Simulation summary

We ran GGA-PBE on CrH2 (Fm-3m) (remark: not the ground state) and found that its elastic stiffness coefficient c12 is 91.07 GPa, its elastic stiffness coefficient c44 is 95.23 GPa, its largest single-site spin moment (m_max) is 0.752 μ_B, its ν (Hill average) is 0.245, its aggregate compressional wave velocity V_P is 7.476 km s⁻¹ and its speed of sound (shear waves, polycrystal) is 4.347 km s⁻¹. Experiment gives CuSbS2 (Pnma) an optical gap of 1.5 eV (surface oxidised to antimony oxide, optical measurements). When CuSbS2 (copper antimony disulphide) (Pmn21, no. 31) is calculated with DFT-LDA, the calculated energy band gap is 0.0 eV. When NbSiC2 (R3m, no. 160) is calculated with PET-OMat-S (machine-learned potential), the atomic volume is 12 A^3/atom. When ordered W0.8Mo0.2N (P-6m2, no. 187) (-1% (0001) biaxial strain) is calculated with GGA-PBEsol, the DOS within ~0.2 eV of E_F is 0.499 states/eV per atom and the mean in-plane stress σ_∥ (positive = tensile) is -7.400 GPa. We ran PET-MAD-S 1.6+D3(BJ) (machine-learned potential) on H (hydrogen) (I4/mmm, no. 139) (+2.4% uniaxial deformation along [001]) and found that its atomic volume is 14 A^3/atom. When ordered In0.5Ga0.5P0.75As0.25 (Pmm2, no. 25) (+1% uniaxial deformation along [100]) is calculated with DFT-LDA, the hole effective mass m_h* harmonically averaged over directions is 0.106 mₑ, the elastic strain energy is 0.760 meV per atom and the applied uniaxial stress (σ > 0 for tension) is 1.059 GPa. We ran SCAN on PbAl2TiO6 (P4/mmm) (remark: doubtful: it includes the strain energy of another functional's geometry) and found that its E_f is -2.5 eV atom⁻¹. When GeHfO4 (P63mc) is calculated with GGA-PBEsol (remark: without LO-TO splitting), the highest-frequency Γ mode without LO–TO splitting is 1011 cm-1.